Computed values

Task: estimate the PBEsol result for one Zn adatom on pseudomorphic 2 ML Zn/Cu(111) (remark: the same calculation in r2SCAN+rVV10 missed its lab check on metal adatoms; the added element's arrangement is assumed).
Answer: adsorption energy referenced to the isolated gas-phase atom (negative if bound) -0.370 eV

Q: What does r2SCAN+rVV10 give for Ir adatom (single) on Ir(111), top layer Ir_3W in composition (remark: this method missed its lab check on metal adatoms; the program warned about an electronic state; the added element's arrangement is assumed)?
A: The adsorption energy referenced to the isolated gas-phase atom (negative if bound) is -6.207 eV.

Task: estimate the PBEsol result for a single Rh adatom on the Ta(110) surface (remark: the same calculation in r2SCAN+rVV10 missed its lab check on metal adatoms).
Answer: adsorption energy referenced to the isolated gas-phase atom (negative if bound) -7.444 eV

Task: estimate the rev-vdW-DF2 result for Ni adatom on bare TiN(111), Ti-terminated (remark: the same calculation in r2SCAN+rVV10 missed its lab check on metal adatoms; the program warned about an electronic state).
Answer: adsorption energy referenced to the isolated gas-phase atom (negative if bound) -4.839 eV

Q: What does r2SCAN+rVV10 give for an isolated Ru adatom on Co(0001) with 25% Cr in the top layer (remark: this method missed its lab check on metal adatoms; functionals disagree on its spin; the added element's arrangement is assumed)?
A: The adsorption energy referenced to the isolated gas-phase atom (negative if bound) is -5.329 eV.

Task: estimate the r2SCAN+rVV10 result for Ru adatom (single) on Ru(0001), top layer Ru_3In in composition (remark: this method missed its lab check on metal adatoms; the slab's magnetism may be an artefact; the added element's arrangement is assumed).
Answer: adsorption energy referenced to the isolated gas-phase atom (negative if bound) -5.018 eV

Q: What does r2SCAN+rVV10 give for a single Pd adatom on W(211) (remark: this method missed its lab check on metal adatoms; the program warned about an electronic state; the slab's magnetism may be an artefact)?
A: The adsorption energy referenced to the isolated gas-phase atom (negative if bound) is -5.284 eV.

Q: What does r2SCAN+rVV10 give for a single Cu adatom on Rh(111) with a quarter monolayer of N (remark: this method missed its lab check on metal adatoms; the slab's magnetism may be an artefact; the added element's arrangement is assumed)?
A: The adsorption energy referenced to the isolated gas-phase atom (negative if bound) is -3.296 eV.

Q: What does PBEsol give for an isolated Ru adatom on Mo(110) with 25% Zn in the top layer (remark: the same calculation in r2SCAN+rVV10 missed its lab check on metal adatoms; the added element's arrangement is assumed)?
A: The adsorption energy referenced to the isolated gas-phase atom (negative if bound) is -6.972 eV.

Q: What does r2SCAN+rVV10 give for one adsorbed Rh atom on the bare (100) surface of ZrN (remark: this method missed its lab check on metal adatoms; the program warned about an electronic state)?
A: The adsorption energy referenced to the isolated gas-phase atom (negative if bound) is -4.537 eV.

Task: estimate the rev-vdW-DF2 result for a single Mo adatom on monolayer MoS2 under 3% of biaxial tension (remark: the same calculation in r2SCAN+rVV10 missed its lab check on metal adatoms).
Answer: adsorption energy referenced to the isolated gas-phase atom (negative if bound) -3.405 eV